DFT results

Formula & System & Theory & Remark & Isotropic hyperfine interaction constant of the ¹⁷O nucleus [MHz] & Oxygen-17 principal hyperfine parameter A of smallest magnitude [MHz] & ¹⁷O hyperfine principal value (intermediate in magnitude) [MHz] & Largest-magnitude principal value of the ¹⁷O hyperfine tensor [MHz] \\
\hline
low-density amorphous structure of InGaZnO$_{4}$ at 4.75 grams per cubic centimetre & O atom (neighbours Ga at 1.80 Å (which has 4 O), Ga at 1.92 Å (4 O), In at 2.24 Å (4 O); 1.96 Å from the defect) at an O vacancy (charge +1; the missing O was bonded to 1 In and 2 Ga; nearest metals In at 1.7 Å, Ga at 1.8 Å, Ga at 2.3 Å, Ga at 3.2 Å and Ga at 3.6 Å) & LAK on r2SCAN geometries & not checked against measurements; a learned potential made the glass; this form is never the stable one in HSE06 & -53.4 & -45.1 & -45.9 & -69.2 \\